DFT results

Mg5PbSSe5 (space group R3) by HSE06 -> E_f -1.2 eV atom⁻¹
NbCo₄Al₃ (space group I4/mmm) by SevenNet-l3i5 (machine-learned potential) -> volume per atom 13 Å³ per atom
Ca2NiO3F (space group P4/nmm) by PBEsol -> wavenumber of the lowest-lying optical phonon at the Brillouin zone centre (negative if imaginary) 41.98 cm^-1
MnAu2Ag6 (space group P-1) by vdW-DF-cx (remark: doubtful: it includes the strain energy of another functional's geometry) -> E_f 0.0 eV atom⁻¹
In3Al2B3P8 (space group P222) by HSE06 -> calculated electronic band gap 1.2 eV
Y₃PtCd₂ (space group P3̄m1) by SCAN (remark: doubtful: it includes the strain energy of another functional's geometry) -> E_f -0.8 eV atom⁻¹
Ni₇Ag₄ (space group C2/m) by EAM (force field) -> incompressibility 123 GPa
PbCdS2 (space group P3m1), on the lattice of PbCdSe2 by PBEsol (remark: doubtful: a control may not isolate what it is meant to, or may not be quite as described) -> electron band mass 0.33 mₑ
LiNbO3-type LiTaO₃, +1% uniaxial strain along [1-100] by r2SCAN (remark: doubtful) -> hole effective mass mh* harmonically averaged over directions 2.311 mₑ
Pb₂CuInO₃S (space group P4/nmm) by PBEsol -> median optical transition energy 3.612 eV
HgI (space group I4/mmm) by r²SCAN+D3(BJ) -> calculated minimum direct band gap 2.174 eV
C₅H₁₁NO₂ (space group P2₁/c), at 6 GPa by r²SCAN+D3(BJ) (remark: without LO-TO splitting) -> highest phonon wavenumber at q = 0 (without LO–TO splitting) 3553 cm^-1
CaLu₂TiP₄ (space group P2/m) by r2SCAN -> D_calc 5.780 g cm⁻³, mean NN distance 2.664 Å, cell parameter a 6.612 Å, unit cell dimension b 3.840 Å, c lattice constant 6.720 Å, lattice parameter β (conventional cell) 108.9 degrees
HfTaGe (space group I4/mmm) by LDA (VWN) -> density of states within about 0.2 eV of the Fermi energy 0.474 states/eV per atom
Ti₈CoIr (space group P2₁/m), +0.75% shear strain between [001] and [100] by OFR2 -> density of states within about 0.4 eV of the Fermi energy 1.263 states/eV per atom
C₁₈H₁₀S₂ (space group P2₁/c) by HSE06+D3(BJ) -> E_f 0.0 eV atom⁻¹
ordered In₀.₁₂₅Ga₀.₈₇₅Se₀.₆₂₅S₀.₃₇₅ (space group P3m1) by PBE0 -> calculated minimum direct band gap 2.567 eV
CsCl-type CoSi, -3% biaxial strain in the (001) plane by r²SCAN+SOC -> density of states within about 0.2 eV of the Fermi energy 0.429 states/eV per atom, maximum atom-resolved spin moment 0.734 Bohr magnetons, largest orbital moment magnitude on any atom 0.014 Bohr magnetons
EuSrTi2O6 (space group I-42m), at 2 GPa by PBEsol -> net magnetization 0.7 μB/atom
Cr₃FeAl₄ (space group P4/mmm) by LDA (VWN) (remark: not the ground state) -> net magnetization 1.0 μB/atom
BaSP₂O₈ (space group C2/m) by r2SCAN -> E_f -2.1 eV atom⁻¹
MgMnBr₆ (space group P312) by WC (remark: doubtful) -> hole effective mass mh* harmonically averaged over directions 0.589 mₑ
NaLiRaSnS₄ (space group I4̄) by M06-2X -> calculated minimum direct band gap 5.887 eV, median optical transition energy 9.570 eV
SnGe2Br6 (space group C2/m) by LDA (remark: doubtful) -> hole effective mass mh* harmonically averaged over directions 1.059 mₑ
Y₂CoNi₄Si₃ (space group P4̄m2), -2% uniaxial strain along [100] by PBEsol+DMFT -> calculated electronic band gap 0.0 eV
Mo₃VS₂Se₆ (space group Pm), -1.2% biaxial strain in the (001) plane by vdW-DF-C09 -> density of states within about 0.4 eV of the Fermi energy 0.303 states/eV per atom
Pd₅Cu (space group Cmmm), +0.75% biaxial strain in the (001) plane by r2SCAN -> maximum distance from Cu to its first-shell neighbors 2.726 Å, lattice strain Δd/d0 of the (001) planes -1.094 %
CdPb3SSe3 (space group Immm), Imm2 order with 42% unlike pairs by r2SCAN -> E_f -0.6 eV atom⁻¹
Sc2C (space group P-3m1), -1.5% biaxial strain in the (0001) plane by r²SCAN+rVV10 -> density of states within about 0.2 eV of the Fermi energy 0.715 states/eV per atom, average band velocity magnitude at EF 2.255 10⁵ m/s, energy difference ΔE with respect to the unstrained lattice 6.728 meV atom⁻¹, average in-plane stress (tensile positive) -4.097 GPa
ordered Hf₁.₅Zr₃Ti₁.₅FeSe₂ (space group P31m), at 1.5 GPa by PBEsol -> density of states within about 0.4 eV of the Fermi energy 0.796 states/eV per atom
InSb (space group C2/m) by HSE06 (remark: doubtful: it includes the strain energy of another functional's geometry) -> E_f 0.1 eV atom⁻¹ [experiment: InSb (F-43m): formation enthalpy = -30.5 kJ/mol (298.15 K)]
ScPd₅As (space group P4/mmm) by HSE06 -> wavenumber of the lowest-lying optical phonon at the Brillouin zone centre (negative if imaginary) 94.44 cm^-1